Calculated properties

Within rev-vdW-DF2//r²SCAN+rVV10, the reaction [C5H13O2Si]* + Ru(EtCp)2 → EtCp* + [C5H13O2Si]Ru(EtCp)* (Ru(EtCp)2 = bis(ethylcyclopentadienyl)ruthenium) at a full inhibitor layer of trimethoxy(propyl)silane (bound by Si(nPr)(OMe)3 + H* → SiC5H13O2* + CH4O; 2.5 per nm²) on amorphous HfO2 with 6.7 OH per nm² (1.19 nm² cell) (remark: not checked against measurements; from a constrained structure, not a true saddle; one patch of a glass that a learned potential made) is found to have a TS energy relative to separated reactants of 4.51 eV and an activation barrier from the adsorbed state of 5.15 eV. Within r²SCAN+rVV10, the reaction N-H* + MoCl5 → N-MoCl4* + HCl at a full inhibitor layer of pivalic acid (bound by tBuCOOH + NH2* → C5H9O2* + NH3; 3.4 per nm²), less one molecule per cell, on amorphous Si3N4 with 4.3 NH2 and 4.3 NH per nm² (1.16 nm² cell) (remark: not checked against measurements; from a constrained structure, not a true saddle; its edge-sharing tetrahedra may be unusually reactive; one patch of a glass that a learned potential made; the slab has a lower form; the true top may be higher) is found to have a TS energy relative to separated reactants of -0.79 eV, an activation barrier from the adsorbed state of 0.35 eV and a ΔETS = ETS(with inhibitor) − ETS(without inhibitor), best site on each surface of 0.21 eV. The reaction [C6H6N]* + Ru(C6H6)(chd) → [C6H6N]Ru(C6H6)* + chd (Ru(C6H6)(chd) = (benzene)(1,3-cyclohexadiene)ruthenium) at a full inhibitor layer of aniline (bound by aniline → C6H6N* + ½ H2; 4.5 per nm²), less one molecule per cell, on pristine TiN(100) (A = 1.78 nm² per cell) was studied in rev-vdW-DF2//r²SCAN+rVV10 (remark: not checked against measurements; an unconfirmed saddle; its electronic state is in doubt), where its TS energy relative to separated reactants equals 1.97 eV and its activation barrier from the adsorbed state equals 2.57 eV. Within HSE06-D3(BJ)//r²SCAN+rVV10, the reaction O-H* + Hf(NMe2)4 → O-Hf(NMe2)3* + HNMe2 (Hf(NMe2)4 = tetrakis(dimethylamido)hafnium) at a full inhibitor layer of 1,2,4-triazole (bound by triazole + OH* → C2H2N3* + H2O; 3.4 per nm²) on amorphous SiO2 with 4.1 OH/nm² (A = 1.45 nm² per cell) (remark: not checked against measurements; a higher saddle may lie on the way; an unconfirmed saddle; one patch of a glass that a learned potential made; the slab has a lower form) is found to have a TS energy relative to separated reactants of 0.04 eV and an activation barrier from the adsorbed state of 1.02 eV.